Hf6InPb (P-6m2) / hybrid DFT (HSE06) (remark: doubtful: it includes the strain energy of another functional's geometry) / energy of mixing from Hf3In and Hf3Pb in the P63/mmc structure: -8.525 meV/atom